Within r2SCAN meta-GGA, CdBiLiF₆ (P3̄1c) is found to have an electron mass (in the ab plane) of 0.70 m_e and an electron mass (along c) of 0.90 m_e.